Simulation summary

At the HSE06 on r2SCAN geometries level, an In atom (neighbours O at 2.10, 2.10, 2.16, 2.17, 2.21 and 2.45 Å; nearest metal Ga at 3.06 Å; 5.3 Å from the defect) at an O vacancy holding one H (charge 0; as H on metal; the missing O was bonded to 2 In, 1 Ga and 1 Zn; nearest metals In at 1.9 Å, In at 2.1 Å, Zn at 2.2 Å, Ga at 3.3 Å and Ga at 3.4 Å) in amorphous InGaZnO4 (remark: a learned potential made the glass; it may ionize in a larger cell; this form is never the stable one in HSE06) shows an atomic s spin population ρs in the PAW sphere of 0.004 electrons, a spin-up minus spin-down p occupancy of the atom's PAW sphere of 0.001 electrons and a spin-up minus spin-down d occupation in the atom's PAW sphere of 0.000 electrons. According to HSE06 on r2SCAN geometries, an O atom (neighbours Ga at 1.83 Å (which has 4 O), Ga at 1.84 Å (4 O), Ga at 1.90 Å (3 O); 2.99 Å from the defect) at an O vacancy holding one H (charge 0; as H on metal; the missing O was bonded to 4 Ga; nearest metals Ga at 1.6 Å, Ga at 2.0 Å, Ga at 2.2 Å, Ga at 2.2 Å and Ga at 3.3 Å) in amorphous Ga2O3 (remark: a learned potential made the glass; it may ionize in a larger cell; this form is never the stable one in HSE06) has an atomic s spin population ρs in the PAW sphere of 0.012 electrons and a spin-up minus spin-down p occupancy of the atom's PAW sphere of 0.041 electrons. According to LAK on r2SCAN geometries, an O atom (neighbours Zn at 1.95 Å (which has 4 O), In at 2.04 Å (5 O), In at 2.05 Å (4 O); 5.42 Å from the defect) at an O vacancy holding one H (charge 0; as H on metal; the missing O was bonded to 1 In and 2 Zn; nearest metals Zn at 1.8 Å, Zn at 2.0 Å, In at 2.1 Å, In at 3.2 Å and Zn at 3.3 Å) in In-Zn-O in the amorphous phase (In:Zn at. ratio 1:2) (remark: a learned potential made the glass; it may ionize in a larger cell; this form is never the stable one in HSE06) has an atomic s spin population ρs in the PAW sphere of 0.008 electrons and a spin-up minus spin-down p occupancy of the atom's PAW sphere of 0.057 electrons. According to r²SCAN, an In atom (neighbours O at 2.07, 2.09, 2.19, 2.27 and 2.32 Å; nearest metal Ga at 2.97 Å; 2.39 Å from the defect) at an O vacancy holding one H (charge 0; as H on metal; the missing O was bonded to 3 In and 1 Zn; nearest metals In at 1.8 Å, Zn at 2.1 Å, In at 2.2 Å, In at 2.4 Å and Ga at 3.3 Å) in amorphous In-Ga-Zn oxide (In:Ga:Zn = 2:1:1) (remark: a learned potential made the glass; it may ionize in a larger cell; this form is never the stable one in HSE06) has an atomic s spin population ρs in the PAW sphere of 0.062 electrons, a spin-up minus spin-down p occupancy of the atom's PAW sphere of 0.045 electrons and a spin-up minus spin-down d occupation in the atom's PAW sphere of 0.011 electrons. According to r²SCAN, an In atom (neighbours O at 2.14, 2.14, 2.17, 2.18 and 2.23 Å; nearest metal Zn at 2.88 Å; 4.31 Å from the defect) at an O vacancy holding one H (charge 0; as H on metal; the missing O was bonded to 2 In, 1 Ga and 1 Zn; nearest metals In at 1.7 Å, Zn at 1.9 Å, Ga at 2.5 Å, In at 2.7 Å and Zn at 3.9 Å) in non-crystalline In–Ga–Zn oxide with [In]:[Ga]:[Zn] = 1:2:1 (remark: a learned potential made the glass; this form is never the stable one in HSE06) has an atomic s spin population ρs in the PAW sphere of 0.003 electrons, a spin-up minus spin-down p occupancy of the atom's PAW sphere of -0.001 electrons and a spin-up minus spin-down d occupation in the atom's PAW sphere of 0.001 electrons. At the HSE06 on r2SCAN geometries level, an In atom (neighbours O at 2.05, 2.12, 2.22 and 2.34 Å; nearest metal In at 3.24 Å; 3.77 Å from the defect) with the most spin in its sphere at an O vacancy holding one H (charge 0; as H on metal; the missing O was bonded to 3 In and 1 Zn; nearest metals Zn at 2.1 Å, In at 2.1 Å, In at 2.2 Å, In at 2.4 Å and In at 3.4 Å) in In-Zn-O in the amorphous phase (In:Zn at. ratio 5:1) (remark: a learned potential made the glass; it may ionize in a larger cell; this form is never the stable one in HSE06) shows an atomic s spin population ρs in the PAW sphere of 0.156 electrons, a spin-up minus spin-down p occupancy of the atom's PAW sphere of 0.086 electrons and a spin-up minus spin-down d occupation in the atom's PAW sphere of 0.002 electrons. At the HSE06 on r2SCAN geometries level, an O atom (neighbours In at 2.06 Å (which has 6 O), In at 2.09 Å (4 O), In at 2.12 Å (6 O); 3.33 Å from the defect) at an O vacancy holding one H (charge 0; as H on metal; the missing O was bonded to 2 In and 2 Ga; nearest metals In at 1.7 Å, Zn at 1.8 Å, Ga at 2.2 Å, Ga at 3.2 Å and Ga at 3.6 Å) in non-crystalline In–Ga–Zn oxide with [In]:[Ga]:[Zn] = 2:3:1 (remark: a learned potential made the glass; it may ionize in a larger cell; this form is never the stable one in HSE06) shows an atomic s spin population ρs in the PAW sphere of 0.007 electrons and a spin-up minus spin-down p occupancy of the atom's PAW sphere of 0.052 electrons. At the LAK on r2SCAN geometries level, an In atom (neighbours O at 2.08, 2.08, 2.14, 2.31 and 2.31 Å; nearest metal Zn at 3.17 Å; 4.2 Å from the defect) at an O vacancy (charge +1; the missing O was bonded to 2 In and 2 Zn; nearest metals In at 1.9 Å, In at 2.3 Å, Zn at 2.3 Å, Zn at 2.4 Å and Zn at 3.4 Å) in non-crystalline In–Ga–Zn oxide with [In]:[Ga]:[Zn] = 1:3:2 (remark: a learned potential made the glass; this form is never the stable one in HSE06) shows an atomic s spin population ρs in the PAW sphere of 0.013 electrons, a spin-up minus spin-down p occupancy of the atom's PAW sphere of 0.005 electrons and a spin-up minus spin-down d occupation in the atom's PAW sphere of 0.000 electrons. At the HSE06 on r2SCAN geometries level, an O atom (neighbours Ga at 1.88 Å (which has 4 O), Zn at 1.96 Å (4 O), In at 2.22 Å (6 O), In at 2.33 Å (5 O); 4.13 Å from the defect) at an O vacancy holding one H (charge 0; as H on metal; the missing O was bonded to 2 In, 1 Ga and 1 Zn; nearest metals Zn at 1.9 Å, Ga at 2.0 Å, In at 2.1 Å, In at 2.2 Å and Ga at 3.7 Å) in non-crystalline In–Ga–Zn oxide with [In]:[Ga]:[Zn] = 3:1:2 (remark: a learned potential made the glass; it may ionize in a larger cell; this form is never the stable one in HSE06) shows an atomic s spin population ρs in the PAW sphere of 0.006 electrons and a spin-up minus spin-down p occupancy of the atom's PAW sphere of 0.034 electrons. According to LAK on r2SCAN geometries, a Ga atom (neighbours O at 1.86, 1.88, 1.96 and 2.00 Å; H at 1.78 Å; nearest metal Ga at 3.00 Å; 1.78 Å from the defect) at an O vacancy holding one H (charge 0; as H on metal; the missing O was bonded to 3 Ga; nearest metals Ga at 1.6 Å, Ga at 1.8 Å, Ga at 2.0 Å, Ga at 3.5 Å and Ga at 3.5 Å) in Ga-Zn-O in the amorphous phase (Ga:Zn at. ratio 5:1) (remark: a learned potential made the glass; the structure isn't a minimum in HSE06; this form is never the stable one in HSE06) has an atomic s spin population ρs in the PAW sphere of 0.016 electrons, a spin-up minus spin-down p occupancy of the atom's PAW sphere of 0.024 electrons and a spin-up minus spin-down d occupation in the atom's PAW sphere of 0.008 electrons. At the r²SCAN level, a Ga atom (neighbours O at 1.81, 1.82 and 1.90 Å; nearest metal Zn at 2.72 Å; 1.73 Å from the defect) with the most spin in its sphere at an O vacancy holding one H (charge 0; as H on metal; the missing O was bonded to 2 Ga and 2 Zn; nearest metals Ga at 1.6 Å, Ga at 1.7 Å, Zn at 2.1 Å, Zn at 2.4 Å and Zn at 2.9 Å) in Ga-Zn-O in the amorphous phase (Ga:Zn at. ratio 1:1) (remark: a learned potential made the glass; this form is never the stable one in HSE06) shows an atomic s spin population ρs in the PAW sphere of 0.042 electrons, a spin-up minus spin-down p occupancy of the atom's PAW sphere of 0.052 electrons and a spin-up minus spin-down d occupation in the atom's PAW sphere of 0.012 electrons.